Compound & Symmetry & Case & Functional & Result \\
\hline
Rh9Y2Sr & R-3m, rhombohedral & (01-15) slab & r²SCAN & surface energy per unit area 1.9 J m⁻² \\
IrIn2O6 & P4_2/mnm, tetragonal & - & r²SCAN & formation enthalpy -1.3 eV per atom \\